Computed values

Formula, Symmetry, Theory, Computed lowest direct band-gap energy E_dir [eV]
N8SiZr5, No. 82, PBE0@PBE, 3.255